{"compound": "TaNbReB", "space_group": "Cmcm", "method": "r²SCAN", "theoretical density [g/cm³]": 14.22, "crystal binding energy relative to isolated atoms [eV atom⁻¹]": 7.62, "N(EF) [per eV per atom]": 0.279}
{"compound": "CrMo2O5", "space_group": "P-1", "method": "r²SCAN+U", "theoretical density [g/cm³]": 5.87, "energy relative to the most stable decomposition products [meV per atom]": 66}
{"compound": "Pb₄Br₅Cl₃", "space_group": "Pm", "method": "r²SCAN+rVV10", "theoretical density [g/cm³]": 6.62, "energy relative to the most stable decomposition products [meV per atom]": 3, "crystal binding energy relative to isolated atoms [eV atom⁻¹]": 3.20}
{"compound": "NaErPO₄F", "space_group": "C2/m", "method": "r²SCAN", "theoretical density [g/cm³]": 5.39, "energy relative to the most stable decomposition products [meV per atom]": 4}
{"compound": "MgMn4Se5", "space_group": "P63/mmc", "method": "r²SCAN+rVV10", "theoretical density [g/cm³]": 5.38, "energy relative to the most stable decomposition products [meV per atom]": 12, "crystal binding energy relative to isolated atoms [eV atom⁻¹]": 3.94}
{"compound": "CeB₄", "space_group": "P4/mbm", "method": "PBE", "theoretical density [g/cm³]": 5.81, "energy relative to the most stable decomposition products [meV per atom]": -104, "crystal binding energy relative to isolated atoms [eV atom⁻¹]": 6.50, "N(EF) [per eV per atom]": 0.66, "experiment": "density 5.74 g/cm³ (theoretical density)"}
{"compound": "PtDySi", "space_group": "P6₃/mmc", "method": "PBE", "theoretical density [g/cm³]": 10.65, "energy relative to the most stable decomposition products [meV per atom]": 51, "N(EF) [per eV per atom]": 0.86}
{"compound": "β-Li₃PO₄", "method": "r²SCAN", "theoretical density [g/cm³]": 2.51, "energy relative to the most stable decomposition products [meV per atom]": -151, "crystal binding energy relative to isolated atoms [eV atom⁻¹]": 5.02, "experiment": "density 2.46 g/cm³ (lithiophosphate, measured specific gravity)"}
{"compound": "Ir₂Lu₇Se₂", "space_group": "Imm2", "method": "PBE", "theoretical density [g/cm³]": 11.31, "energy relative to the most stable decomposition products [meV per atom]": -43, "crystal binding energy relative to isolated atoms [eV atom⁻¹]": 5.50, "N(EF) [per eV per atom]": 0.49}
{"compound": "CoAs₂O₆", "space_group": "P3̄1m", "method": "r²SCAN+U", "theoretical density [g/cm³]": 5.66, "energy relative to the most stable decomposition products [meV per atom]": -62}
{"compound": "NaRuO3", "space_group": "Fd-3m", "method": "r²SCAN", "theoretical density [g/cm³]": 4.45, "crystal binding energy relative to isolated atoms [eV atom⁻¹]": 4.51}
{"compound": "ZnYSb₂", "space_group": "P4/nmm", "system": "without spin polarization", "method": "r²SCAN", "theoretical density [g/cm³]": 6.71, "crystal binding energy relative to isolated atoms [eV atom⁻¹]": 3.24, "N(EF) [per eV per atom]": 0.425}